Simulation summary

Crystal & Space group & Method & Calculated E_gap [eV] \\
\hline
ScTi3Sb2P2 & P3m1 & MS-B86bl & 0.0 \\